loss of one H atom from adsorbed BH$_{3}$ to the Ir(111) surface, leaving BH$_{2}$* and H*, at a chlorine precoverage of 7.8 atoms per nm², 1.03 nm² cell | rev-vdW-DF2 (remark: this method missed its lab check on clean surfaces' barriers; the search may have missed a lower arrangement of the layer; the saddle is mainly another motion than the bond's breaking; the clean surface's value is doubtful; further bonds break past the saddle; the top lies below the separated reactants or products) | change in transition-state energy from the clean surface, with both energies relative to the gas 1.05 eV
the reaction CH3CH2OH* → CH2CH2OH* + H* on Ru(0001) precovered with 2.9 tmm per nm², 1.02 nm² cell, tmm: trimethylenemethane | r²SCAN+rVV10//rev-vdW-DF2 (remark: the same calculation in rev-vdW-DF2 missed its lab check on clean surfaces' barriers; it binds differently on the clean surface) | change in transition-state energy from the clean surface, with both energies relative to the gas 1.16 eV
SiH$_{3}$Cl* → SiH$_{3}$* + Cl* on Si-terminated Mo$_{3}$Si(110) with 8.9 Cl nm⁻² preadsorbed, 1.35 nm² cell | RPBE//rev-vdW-DF2 (remark: the saddle has no imaginary mode on a rigid slab; the layer rearranges into a higher form than its reference, and a lower one may exist; DFT didn't follow the whole path; it binds differently on the clean surface) | change in transition-state energy from the clean surface, with both energies relative to the gas 4.79 eV
CH$_{3}$CH(CH$_{3}$)OH(ads) → CH$_{3}$C(CH$_{3}$)OH(ads) + H(ads) on acetylacetonate-covered Mo(110) (2.3 ligands/nm²), 1.75 nm² cell, acac: acetylacetonate | RPBE//rev-vdW-DF2 (remark: the layer has a lower arrangement that the search missed; the barrier may be too high, as the path starts above the reactants' lowest state; the clean surface's cell may differ in width) | change in transition-state energy from the clean surface, with both energies relative to the gas 1.23 eV